## half-Heusler ScPtSb in F-43m
PBEsol results
compression modulus: 125 GPa

## orthorhombic ScAlN2 in Pna21
HSE06 results
computed band gap: 4.34 eV

## hexagonal AgZn3 in P-6m2, +3.6% biaxial strain in the (0001) plane
PBE results
remark: doubtful
perpendicular strain ε_⊥ along the (0001) normal: -2.860 %

## monoclinic In6GaAlN8 in Pm, -1.5% biaxial strain in the (001) plane
GFN1-xTB (tight binding) results
mean atomic volume: 15.8 Å³ per atom

## rock-salt potassium iodide
r2SCAN results
T_m: 841.4 K
measured: melting point 954 K (NaCl structure)

## tetragonal Ag6ZnIn in P4/mmm
PBE results
electronic DOS in a window of about ±0.2 eV centered on the Fermi energy: 0.298 states/eV per atom

## tetragonal RuAl2 in P4/mmm
revPBE results
single-crystal elastic constant C13: 79.20 GPa
single-crystal elastic constant C33: 312.2 GPa
single-crystal elastic constant C44: 69.54 GPa

## rhombohedral Hf2ZrTi2N5 in R-3m
PBE results
formation enthalpy: -1.72 eV per atom

## monoclinic ZnI2O6 in P21, -1.5% biaxial strain in the (001) plane
PET-MAD-S 1.6 (machine-learned potential) results
strain energy per atom: 1.361 meV per atom
direction-averaged in-plane stress σ_ip (positive for tension): -1.021 GPa

## orthorhombic K2MnPI in Ima2, +1% biaxial strain in the (100) plane
PBE results
remark: not the ground state
d_max from P to its first coordination shell: 2.368 Å
perpendicular strain ε_⊥ along the (100) normal: -0.621 %

## orthorhombic VMo4 in Fmmm, -3% uniaxial strain along [100]
PET-OMAD-S (machine-learned potential) results
mean atomic volume: 14.7 Å³ per atom

## La4CuAlO8 in C2/m, -2.4% biaxial strain in the (010) plane
PBE+U results
remark: doubtful
CBM effective mass: 1.09 m_0

## orthorhombic lead zirconate titanate 50/50 (Pb2ZrTiO6) in Pmm2, +0.75% biaxial strain in the (010) plane
PBE0 results
computed lowest direct band-gap energy E_dir: 4.348 eV

## anatase-type zirconium(IV) oxide in I41/amd, -2.25% uniaxial strain along [001]
PBE results
computed band gap: 3.86 eV
measured: unstrained ZrO2 (phase not stated): band gap 5.8 eV (indirect)

## Heusler MnCo2Si, at 2.5 GPa
PBE results
electronic DOS in a window of about ±0.2 eV centered on the Fermi energy: 0.312 states/eV per atom
mean magnitude of the group velocity on the Fermi surface: 5.037 10⁵ m/s
degree of spin polarisation around E_F: 99.83 %
maximum local spin moment: 2.891 μB
measured: MnCo2Si (L21, Fm-3m) at ambient pressure: ordered moment 3.6 μB (for Mn)

## GdNi2Ga9 in P6/mmm
PBE+U results
a: 8.028 Å
c-axis lattice parameter: 3.774 Å